Q: What does r2SCAN give for an O atom (bonded to 2 In, 1 Ga and 1 Zn; 3.35 Å from the defect) at an O vacancy holding one H (charge +1; as H on metal; the missing O was bonded to 3 In and 1 Ga; nearest metals In at 2.2 Å, Ga at 2.3 Å, In at 2.3 Å, In at 2.7 Å and Ga at 3.6 Å) in InGaZnO4 in the amorphous state (remark: such values missed their lab check; a learned potential made the glass)?
A: The ¹⁷O NMR quadrupolar coupling parameter C_Q is -2.15 MHz and the asymmetry parameter of the nuclear quadrupole interaction is 0.49.